SevenNet-l3i5 (machine-learned potential) gives dyscrasite (Ag$_{3}$Sb) (space group Pmm2) (ε_[100] = -0.8%, uniaxial) (remark: doubtful: it relaxed to a cell whose proportions differ from the given one's by over 8%) an E$_{strained}$ − E$_{unstrained}$ of 0.048 meV atom⁻¹ and a uniaxial normal stress (compression negative) of -0.095 GPa.
MACE-MPA-0 (machine-learned potential) predicts that rhombohedral Hf$_{3}$V$_{2}$N$_{5}$ (space group R$\bar{3}$m) has a formation energy per atom of -1.5 eV per atom.
PBE gives O3-NaCoO$_{2}$ (space group R$\bar{3}$m) a volume per atom of 10 Å^3/atom.
PET-OMat-S (machine-learned potential) predicts that cubic Cd$_{3}$Sb$_{2}$ (space group Pn$\bar{3}$m) has a volume per atom of 32 Å^3/atom.